NiV(BO3)2 (No. 2) by r2SCAN+U => hole mass (at 13° from b) 5.9 m_e, hole mass (at 3° from [10−1]) 13 m_e, hole mass (at 26° from the normal to the bc plane) 28 m_e
K3Mg2MnF9 (No. 164) by r2SCAN+U => hole mass (in the ab plane) 13 m_e